{"formula": "HfZrO₄", "sg": "Pc", "case": "Ga_Hf–W_Hf center, polar orthorhombic phase, Hf and Zr in alternate (001) planes, charge -2, spin 3/2, about C1 symmetry, nucleus: W with 6 O at 2.05 to 2.20 Å, part of the defect and with the most spin", "xc": "PBEsol on HSE06 geometries", "remark": "transition-metal guests' couplings missed their lab check; the orbital term is left out, and may be large; the isotropic part lacks core polarization", "b(¹⁸³W) (hyperfine tensor with A∥ = a + 2b) [MHz]": -3.28}
{"formula": "monoclinic HfO₂", "case": "S_O–W_Hf center, charge +1, spin 1/2, on the O site with 4 Hf at a mean 2.20 Å, about C1 symmetry, nucleus: W with 6 O at 1.86 to 2.37 Å and 1 S at 2.27 Å, part of the defect and with the most spin", "xc": "DD-PBE0 on HSE06 geometries", "remark": "transition-metal guests' couplings missed their lab check; the orbital term is left out, and may be large; the isotropic part lacks core polarization", "b(¹⁸³W) (hyperfine tensor with A∥ = a + 2b) [MHz]": 34.0}